* (101)-oriented alpha-cristobalite SiO2 with 4.9 Q3 Si-OH surface sites per nm², those unreacted O-H bonds that were held in place (5 per cell) around the step O-SiMe3* + SiH(NMe2)3 → O-SiH(NMe2)2* + SiMe3(NMe2) (earlier: SiMe3(NMe2) binds at O-H and loses NMe2 as HNMe2), 1.6 nm² cell: finite-field PBEsol (remark: not checked against measurements; the product may have lower forms; each bond is taken as a local mode) summed infrared intensity of their stretches (after the step, field normal to the surface) 18 km/mol